Calculated properties

Al(CH₃)₃Cl* on Al/Ru-terminated RuAl(110) by rev-vdW-DF2 (remark: some starts fell apart, so it may be short-lived) => shortest bond from adsorbate H to surface Ru 1.94 Å, shortest bond from adsorbate Cl to surface Ru 2.60 Å, shortest bond from adsorbate Cl to surface Al 2.67 Å, longest Al-C bond length within the adsorbate 2.00 Å, C-H bond length within the adsorbate 1.15 Å, Al-Cl bond length within the adsorbate 2.56 Å